DFT results

According to RPBE//rev-vdW-DF2, HCOOH* on Ir(211) (remark: the same calculation in rev-vdW-DF2 missed its lab check on binding energies) has an adsorption free energy in the harmonic approximation at 200 °C and 10 Pa of 0.74 eV, an adsorption free energy in the harmonic approximation at 300 °C and 10 Pa of 0.99 eV and an adsorption free energy in the harmonic approximation at 400 °C and 10 Pa of 1.23 eV. At the r2SCAN+rVV10//rev-vdW-DF2 level, Ni(EtCp)2 adsorbed on Al/Ni-terminated NiAl(110) (remark: the same calculation in rev-vdW-DF2 missed its lab check on binding energies) shows an adsorption free energy in the harmonic approximation at 200 °C and 10 Pa of 0.46 eV, an adsorption free energy in the harmonic approximation at 300 °C and 10 Pa of 0.76 eV and an adsorption free energy in the harmonic approximation at 400 °C and 10 Pa of 1.06 eV. At the optB88-vdW//rev-vdW-DF2 level, SiH2Cl2 adsorbate on CoSi2(111), Si-terminated (remark: the same calculation in rev-vdW-DF2 missed its lab check on binding energies) shows an adsorption free energy in the harmonic approximation at 200 °C and 10 Pa of 0.72 eV, an adsorption free energy in the harmonic approximation at 300 °C and 10 Pa of 0.95 eV and an adsorption free energy in the harmonic approximation at 400 °C and 10 Pa of 1.17 eV. At the rev-vdW-DF2 level, SiBr3I bound to the silicon-terminated (10-11) face of hexagonal-phase MoSi2 (remark: this method missed its lab check on binding energies) shows an adsorption free energy in the harmonic approximation at 200 °C and 10 Pa of 0.74 eV, an adsorption free energy in the harmonic approximation at 300 °C and 10 Pa of 1.00 eV and an adsorption free energy in the harmonic approximation at 400 °C and 10 Pa of 1.27 eV. At the r2SCAN+rVV10//rev-vdW-DF2 level, CH3CH2CH2CH3 adsorbed on C49 TiSi2(021) with Si termination (a < c < b setting) (remark: the same calculation in rev-vdW-DF2 missed its lab check on binding energies) shows an adsorption free energy in the harmonic approximation at 200 °C and 10 Pa of 0.77 eV, an adsorption free energy in the harmonic approximation at 300 °C and 10 Pa of 0.99 eV and an adsorption free energy in the harmonic approximation at 400 °C and 10 Pa of 1.20 eV. At the RPBE//rev-vdW-DF2 level, BBr3* on Mo(111) (remark: the same calculation in rev-vdW-DF2 missed its lab check on binding energies; some starts fell apart, so it may be short-lived) shows an adsorption free energy in the harmonic approximation at 200 °C and 10 Pa of -0.69 eV, an adsorption free energy in the harmonic approximation at 300 °C and 10 Pa of -0.44 eV and an adsorption free energy in the harmonic approximation at 400 °C and 10 Pa of -0.19 eV. According to optB88-vdW//rev-vdW-DF2, CHCCHCCHCHO* on Ru(0001) (remark: the same calculation in rev-vdW-DF2 missed its lab check on binding energies) has an adsorption free energy in the harmonic approximation at 200 °C and 10 Pa of -4.37 eV, an adsorption free energy in the harmonic approximation at 300 °C and 10 Pa of -4.02 eV and an adsorption free energy in the harmonic approximation at 400 °C and 10 Pa of -3.67 eV. According to optB88-vdW//rev-vdW-DF2, the surface species AlH2(Me-amd) on aluminum/iridium-terminated IrAl(110) (Me-amd: N,N'-dimethylacetamidinate) (remark: the same calculation in rev-vdW-DF2 missed its lab check on binding energies; a bond is so stretched that an adsorbate may be little more than its pieces) has an adsorption free energy in the harmonic approximation at 200 °C and 10 Pa of -2.38 eV, an adsorption free energy in the harmonic approximation at 300 °C and 10 Pa of -2.11 eV and an adsorption free energy in the harmonic approximation at 400 °C and 10 Pa of -1.84 eV.